O1 Sn2 Ti6 (space group Fm3̄m, cubic), neutral O-site vacancy (VO), 36-atom cell by DFT (r2SCAN) => N(E) within ~0.4 eV of EF 1.060 states/eV per atom
Co1 Pt1 Ru1 Ta1 (space group Pmmm, orthorhombic) by MS-B86bl => N(E) within ~0.4 eV of EF 0.587 states/eV per atom
Cu4GaTe5 (space group Cm), neutral Te vacancy (site 3 of 5), 30-atom cell by DFT (r2SCAN) => N(E) within ~0.4 eV of EF 0.560 states/eV per atom
Al1 Fe1 Ge1 (space group P4₂/mmc, tetragonal) by SOGGA => N(E) within ~0.4 eV of EF 0.695 states/eV per atom
Ca3 Cr1 N3 (space group Cmcm, orthorhombic), neutral Cr-site vacancy (VCr), 28-atom cell by r2SCAN+rVV10 => N(E) within ~0.4 eV of EF 0.145 states/eV per atom, M_tot per cell 0.000 μ_B, highest spin magnetic moment among all atomic sites 0.000 μ_B
In5N2As3 (space group Cm), S substituting for N, 1 in 6 by hybrid DFT (HSE06) => N(E) within ~0.4 eV of EF 0.100 states/eV per atom
Au1 Ca3 Cu3 Sc1 (space group I4/mmm, tetragonal) by DFT-PBEsol => N(E) within ~0.4 eV of EF 0.681 states/eV per atom, mixing energy relative to Ca₃ScAu₄ and Ca₃ScCu₄ in the P4/mmm structure 4.928 meV/atom
cubic Laves phase PuIr₂, neutral Ir-on-Pu antisite (IrPu), 24-atom cell by DFT (r2SCAN) => N(E) within ~0.4 eV of EF 1.259 states/eV per atom, spin polarisation near the Fermi level 54.23 %, M_tot per cell 30.91 μ_B, highest spin magnetic moment among all atomic sites 4.931 μ_B
tantalum disilicide (TaSi₂) (space group P3₂12, trigonal), W atom occupying a Si lattice site (WSi), 1 in 18 by DFT (r2SCAN) => N(E) within ~0.4 eV of EF 0.317 states/eV per atom
uranium diantimonide (USb₂) (space group P4/nmm, tetragonal), neutral Sb self-interstitial (Sbᵢ), 24-atom cell by DFT-PBEsol => N(E) within ~0.4 eV of EF 2.101 states/eV per atom, spin polarisation near the Fermi level -0.40 %, M_tot per cell 0.555 μ_B, highest spin magnetic moment among all atomic sites 1.874 μ_B
Co1 Si2 W1 Zr1 (space group I4̄m2, tetragonal) by AM05 => N(E) within ~0.4 eV of EF 0.890 states/eV per atom, spin polarisation near the Fermi level -19.60 %, highest spin magnetic moment among all atomic sites 0.919 μ_B
Ni7 Ti1 (space group P6̄m2, hexagonal) by GAM => N(E) within ~0.4 eV of EF 1.242 states/eV per atom, spin polarisation near the Fermi level -48.00 %, highest spin magnetic moment among all atomic sites 0.631 μ_B
Co1 V15 (space group Cmmm, orthorhombic) by SOGGA => N(E) within ~0.4 eV of EF 1.460 states/eV per atom
Nb1 Pt2 (space group Fmmm, orthorhombic) by DFT (r2SCAN) => N(E) within ~0.4 eV of EF 0.420 states/eV per atom
Cu4 Pd4 Pt1 (space group I4/mmm, tetragonal), neutral Cu-site vacancy (VCu), 27-atom cell by r2SCAN+SOC => N(E) within ~0.4 eV of EF 0.935 states/eV per atom
Ir1 Rh3 (space group I4/mmm, tetragonal), Au atom occupying a Rh lattice site (AuRh) (site 1 of 2), 1 in 24 by hybrid DFT (HSE06) => N(E) within ~0.4 eV of EF 0.829 states/eV per atom
Ge9 Sn1 (space group I4̄m2, tetragonal), neutral Ge-site vacancy (VGe) (site 1 of 5), 30-atom cell by DFT (r2SCAN) => N(E) within ~0.4 eV of EF 0.196 states/eV per atom
TaWSe3Te (space group Imm2) by rVV10 => N(E) within ~0.4 eV of EF 0.495 states/eV per atom
Hf2CuGa (space group Fm-3m) by hybrid DFT (HSE06) => N(E) within ~0.4 eV of EF 0.318 states/eV per atom, GH 48.42 GPa, VRH Young's modulus 129.3 GPa, elastic modulus C11 161.4 GPa, elastic modulus C12 115.6 GPa, elastic modulus C44 79.48 GPa
Al1 As1 In2 N2 (space group P3m1, trigonal), neutral H at an interstitial site (Hᵢ), 24-atom cell by hybrid DFT (HSE06) => N(E) within ~0.4 eV of EF 0.073 states/eV per atom
Al8 C3 N4 (space group R3̄m, rhombohedral), Br atom occupying a N lattice site (BrN) (site 2 of 2), 8.33% Br by DFT (r2SCAN) => N(E) within ~0.4 eV of EF 0.064 states/eV per atom
Ni2 Pt1 Zn3 Zr3 (space group P31m, trigonal), neutral Zr-site vacancy (VZr), 27-atom cell by DFT-PBEsol => N(E) within ~0.4 eV of EF 0.704 states/eV per atom
Cr1 Ni7 (space group P4/mmm, tetragonal), neutral Ni-site vacancy (VNi) (site 3 of 3), 32-atom cell by DFT (r2SCAN) => N(E) within ~0.4 eV of EF 1.300 states/eV per atom, spin polarisation near the Fermi level -20.10 %, highest spin magnetic moment among all atomic sites 2.777 μ_B
Cd2 Cs1 Rb1 Sb2 (space group P4mm, tetragonal), In atom occupying a Cd lattice site (InCd), 1 in 8 by DFT (r2SCAN) => N(E) within ~0.4 eV of EF 0.077 states/eV per atom
Au5SiSb (space group P4/mmm), neutral Sb vacancy, 28-atom cell by r2SCAN-L => N(E) within ~0.4 eV of EF 0.313 states/eV per atom
Al4 Cu3 La2 Pt1 (space group C222, orthorhombic) by r2SCAN+rVV10 => N(E) within ~0.4 eV of EF 0.601 states/eV per atom
Y3Ni7Ge4 (space group C2/m), neutral Y vacancy (site 2 of 2), 28-atom cell by DFT (LDA) => N(E) within ~0.4 eV of EF 0.702 states/eV per atom
Al3 N1 Zr5 (space group P6₃/mcm, hexagonal), P atom occupying a N lattice site (PN), 1 in 4 by GAM => N(E) within ~0.4 eV of EF 0.714 states/eV per atom
PuCo2Si2 (space group Fmmm), Ni substituting for Co, 1 in 12 by DFT-PBEsol => N(E) within ~0.4 eV of EF 1.706 states/eV per atom, M_tot per cell 0.000 μ_B, highest spin magnetic moment among all atomic sites 4.635 μ_B
Al1 Cr4 Nb5 (space group P4/mmm, tetragonal) by DFT (r2SCAN) => N(E) within ~0.4 eV of EF 0.857 states/eV per atom
Al4 Ga2 Pd1 Y1 (space group P4/mmm, tetragonal), neutral Y self-interstitial (Yᵢ), 32-atom cell by MS1 => N(E) within ~0.4 eV of EF 0.329 states/eV per atom
Al4 Au1 Y2 Zn1 (space group Pm, monoclinic) by DFT (r2SCAN) => N(E) within ~0.4 eV of EF 0.398 states/eV per atom